Calculated properties

r2SCAN gives Zn17ZrCa (R3m) a real permittivity ε′ at 633 nm of -0.99 and an ε″(633 nm) of 28.
r2SCAN predicts that CuAl2-type iron distannide has a bare intraband plasma frequency ħω_p of 2.77 eV, a minimum principal-axis bare plasma energy ħω_p,min of 2.57 eV, a lowest volume plasmon energy E_p of 15.26 eV, an α_s (opaque sample) of 37 %, a VLT (10 nm film) of 9 % and a width of the energy range where the principal components of Re ε differ in sign of 0.00 eV.
r2SCAN predicts that Au2Mg3Sr2 (C2/m) has a reflectance at a wavelength of 450 nm of 65 %, a reflectance at a wavelength of 550 nm of 71 %, a reflectance at a wavelength of 633 nm of 67 % and a reflectance at a wavelength of 650 nm of 67 %.
r2SCAN predicts that AuRuY2C (P4/mmm) has a compression modulus of 126 GPa.